Calculated properties

[r²SCAN+rVV10] clean Cu(100), surface Cu atom (bonded to H and 8 Cu; level with the adsorbate-free surface's top heavy atom; one of 4 alike) beside the adsorbed product of the step H2O → OH* + H* (H2O dissociates at a bond to H), coverage 0.99 per nm² (remark: the product may have lower forms): r(Cu-H) = 1.87 Å, shortest Cu–Cu bond = 2.46 Å, Cu-Cu bond length (max) = 2.53 Å